Computed values

r²SCAN gives a Ru dopant on a Li site (RuLi) in ferroelectric LiTaO3 (space group R3c) (1 in 8) a substitution energy of 5.82 eV. LDA gives a Sb dopant on a Bi site (SbBi) (site 2 of 3) in Bi2Te (space group P-3m1) (1 in 24) (remark: doubtful: it includes the strain energy of another functional's geometry) a substitution energy of 0.22 eV.